{"formula": "Tl2Te3(PF6)2", "sg": "P1", "xc": "r²SCAN+rVV10", "formation enthalpy [eV atom⁻¹]": -2.27}
{"formula": "HfTe3", "sg": "Cmcm", "xc": "rev-vdW-DF2", "formation enthalpy [eV atom⁻¹]": -0.43}
{"formula": "Mg5Sb2Br4", "sg": "C2", "xc": "r²SCAN+rVV10", "formation enthalpy [eV atom⁻¹]": -1.00}
{"formula": "Li2SiP2", "sg": "P-4m2", "xc": "r²SCAN", "formation enthalpy [eV atom⁻¹]": -0.48}
{"formula": "ZnGeSbP", "sg": "P2221", "xc": "r²SCAN+rVV10", "formation enthalpy [eV atom⁻¹]": -0.12}
{"formula": "Hg3B2O6", "sg": "R-3c", "xc": "r²SCAN+rVV10", "formation enthalpy [eV atom⁻¹]": -1.45}
{"formula": "Ga2ZnP4", "sg": "Pna21", "xc": "r²SCAN", "formation enthalpy [eV atom⁻¹]": -0.39}
{"formula": "Bi2Ag2Ba", "sg": "Cmmm", "xc": "r²SCAN", "formation enthalpy [eV atom⁻¹]": -0.42}
{"formula": "CuRhLiSb", "sg": "F-43m", "xc": "r²SCAN+rVV10", "formation enthalpy [eV atom⁻¹]": -0.30}
{"formula": "BeRu2Mo", "sg": "Fm-3m", "xc": "PBE", "formation enthalpy [eV atom⁻¹]": -0.13}
{"formula": "NbS2I2", "sg": "C2/m", "xc": "r²SCAN+D3", "formation enthalpy [eV atom⁻¹]": -0.77}
{"formula": "BeNaF3", "sg": "P21/c", "xc": "r²SCAN+rVV10", "formation enthalpy [eV atom⁻¹]": -3.33}